{"compound": "H* + TiCl₂* → HCl* + TiCl* on Si-terminated C54-structured TiSi₂(111)", "method": "r²SCAN+rVV10//rev-vdW-DF2", "remark": "the same calculation in rev-vdW-DF2 missed its lab check", "reaction barrier referenced to the separately adsorbed reactants [eV]": 1.54}
{"compound": "Al(CH₃CH(CH₂)CH₃)3* + TiBr₄* → Al(CH₃CH(CH₂)CH₃)3Br* + TiBr₃* on the Al-terminated Al₃Ti(110) surface", "method": "RPBE//rev-vdW-DF2", "remark": "the program warned about an electronic state", "reaction barrier referenced to the separately adsorbed reactants [eV]": 0.06}
{"compound": "reaction step from MoO₂I₂* and Si(CH₃)₃* to MoO₂I* and SiI(CH₃)₃* on the Mo(110) facet", "method": "RPBE//rev-vdW-DF2", "reaction barrier referenced to the separately adsorbed reactants [eV]": 2.01}
{"compound": "CH₂CHCH₂O + O → CH₂CHCHO + OH reaction with all species adsorbed on Rh(111)", "method": "RPBE//rev-vdW-DF2", "reaction barrier referenced to the separately adsorbed reactants [eV]": 1.24}
{"compound": "RuHF₄ + H → RuF₄ + H₂ reaction with all species adsorbed on Ru(0001)", "method": "rev-vdW-DF2", "remark": "this method missed its lab check; a much lower path may exist; DFT didn't follow the whole path", "reaction barrier referenced to the separately adsorbed reactants [eV]": 1.22}
{"compound": "Ir(CH₂CHCH₂)₂ + O → Ir(CH₂CHCH₂) + CH₂CH(CH₂)O reaction with all species adsorbed on Ir(111)", "method": "optB88-vdW//rev-vdW-DF2", "remark": "the same calculation in rev-vdW-DF2 missed its lab check; the barrier may be far too high, as the path may not begin at the reactant's lowest pose; only an estimate, as no saddle converged", "reaction barrier referenced to the separately adsorbed reactants [eV]": 1.90}
{"compound": "step in which adsorbed Al(C₂H₅)₂ and adsorbed RhCl(CO)₂ react to give adsorbed Al(C₂H₅)₂Cl and adsorbed Rh(CO)₂ on Al/Rh-terminated RhAl(110)", "method": "r²SCAN+rVV10//rev-vdW-DF2", "remark": "the same calculation in rev-vdW-DF2 missed its lab check", "reaction barrier referenced to the separately adsorbed reactants [eV]": 0.41}
{"compound": "reaction Mo(N(CH3)2)* + H* → Mo* + HN(CH3)2* on Si-terminated Mo3Si(110)", "method": "rev-vdW-DF2", "remark": "this method missed its lab check; the saddle is only one stage's, and another may be higher; DFT didn't follow the whole path", "reaction barrier referenced to the separately adsorbed reactants [eV]": 1.47}